Computed values

We ran HSE06 on MgCrF5 (space group C2/c) (spins up-down-up-down) and found that its calculated band gap is 5.29 eV. We ran PBEsol on LiAlC$_4$N$_4$ (space group #215) and found that its Poisson's ratio (Hill average) is 0.441, its longitudinal speed of sound in a polycrystal is 5.181 km/s, its transverse speed of sound in a polycrystal is 1.684 km/s and its elastic Debye temperature is 207.0 K. We ran HSE06 on B2Al5P7 (space group R3m) (at 6 GPa) and found that its calculated smallest direct gap is 2.190 eV. As measured, unstrained Bi2Sn2O7 (phase not stated) has an optical gap of 2.79 eV (powder, direct-transition Tauc plot, UV-vis diffuse reflectance). We ran HSE06 on pyrochlore bismuth stannate (-2% uniaxial strain along [110]) and found that its calculated band gap is 3.83 eV.